DFT results

Task: estimate the r²SCAN+U+rVV10 result for MgCo5MnO12 in P1.
Answer: electron mass within layers 37 m_e, electron density of states mass 18 m_e, effective density of conduction states at 300 K 1.9e+21 per cm³, distance to the next conduction band of its spin 0.06 eV, hole mass 5.4 m_e and hole mass within layers 3.7 m_e

Q: What does r²SCAN+U+rVV10 give for AlVCl6 in C2/c?
A: The electron mass within layers is 12 m_e, the electron density of states mass is 12 m_e, the effective density of conduction states at 300 K is 9.8e+20 per cm³, the distance to the next conduction band of its spin is 0.00 eV, the hole mass is 11 m_e and the hole mass within layers is 8.3 m_e.

Task: estimate the r²SCAN+rVV10 result for MgCd2I6 in No. 12.
Answer: electron mass within layers 0.57 m_e, electron density of states mass 0.96 m_e, effective density of conduction states at 300 K 2.4e+19 per cm³, distance to the next conduction band 0.54 eV, hole mass 1.2 m_e and hole mass within layers 1.1 m_e

Task: estimate the r²SCAN+rVV10 result for CdBrCl2 in P-1.
Answer: electron mass within layers 0.98 m_e, electron density of states mass 1.9 m_e, effective density of conduction states at 300 K 6.8e+19 per cm³, distance to the next conduction band 2.10 eV, hole mass 3.2 m_e and hole mass within layers 2.2 m_e

Task: estimate the r²SCAN+rVV10 result for MgHF3 in P21/m.
Answer: electron mass within layers 0.55 m_e, electron density of states mass 0.56 m_e, effective density of conduction states at 300 K 1.1e+19 per cm³, distance to the next conduction band 3.10 eV, hole mass 4.7 m_e and hole mass within layers 16 m_e

Task: estimate the r²SCAN+U+rVV10 result for sinkankasite MnAl(HPO4)2(OH)·6H2O.
Answer: electron mass within layers 0.53 m_e, electron density of states mass 0.33 m_e, effective density of conduction states at 300 K 4.7e+18 per cm³, distance to the next conduction band of its spin 1.67 eV, distance to the conduction bottom of the other spin 0.13 eV and hole density of states mass 11 m_e

Q: What does r²SCAN+rVV10 give for Ra(PF6)2 in No. 1?
A: The electron mass within layers is 0.57 m_e, the electron density of states mass is 0.64 m_e, the effective density of conduction states at 300 K is 1.3e+19 per cm³, the distance to the next conduction band is 1.54 eV, the hole mass is 19 m_e and the hole mass within layers is 13 m_e.

Task: estimate the r²SCAN+rVV10 result for C14H16MnN2O6 in No. 14.
Answer: electron mass within layers 4.3 m_e, electron density of states mass 2.7 m_e, effective density of conduction states at 300 K 1.1e+20 per cm³, distance to the next conduction band of its spin 0.00 eV, distance to the conduction bottom of the other spin 0.04 eV and hole mass 35 m_e